## the aqueous reaction H3PO4 + [SiF3(OB(OH)3)]⁻ → SiF3(OP(O)(OH)2) + [B(OH)4]⁻, undissociated molecules at 1 mol/L in pure water, no explicit solvent
PBE0-D3(BJ)/SMD//B3LYP-D4 results
remark: checked against only a few measurements
Gibbs free energy change for the reaction at 25 °C: 49.8 kJ/mol

## gaseous BaMe, name: methylbarium
binary-encounter-Bethe (BEB) theory on Hartree-Fock orbitals with an ωB97M-V threshold results
remark: not checked against measurements; too low, as an outer core shell is left out
σ_max (total electron-impact ionization): 11.0 Å²
electron energy E_max at peak ionization cross section: 36 eV

## fcc Ni, monovacancy paired with Ru on a lattice site (V_Ni–Ru_Ni), in the most stable geometry along its diffusion pathway
DFT (PBEsol) results
remark: a rival form or path lies close; the same calculation in RPBE missed its lab check
lowest principal elastic dipole moment (positive sign: defect expands the lattice): 0.2 eV
median of the three elastic dipole tensor eigenvalues (positive when the crystal tends to expand): 0.5 eV
largest principal value of the elastic dipole tensor (positive for lattice expansion): 0.5 eV

## amorphous HfO2 with 6.7 OH per nm², reaction C4H10O3P* + H* → C4H10 + HO3P* at a full inhibitor layer of butylphosphonic acid (bound by BuPO3H2 + OH* → PC4H10O3* + H2O; 3.3 per nm²), 1.19 nm² cell
transition-state theory on rev-vdW-DF2//r2SCAN+rVV10 results
remark: r2SCAN+rVV10 missed its lab check on layers' densities and losses; one patch of a glass that a learned potential made; other bonds change too; the loss may only thin the layer; with estimated vibrations
base-10 logarithm of the per-site net rate in s⁻¹ at 150 °C, assuming no competing reactions: -24.7
base-10 logarithm of the per-site net rate in s⁻¹ at 250 °C, assuming no competing reactions: -17.3
base-10 logarithm of the per-site net rate in s⁻¹ at 350 °C, assuming no competing reactions: -12.3
base-10 logarithm of the per-site net rate in s⁻¹ at 450 °C, assuming no competing reactions: -8.7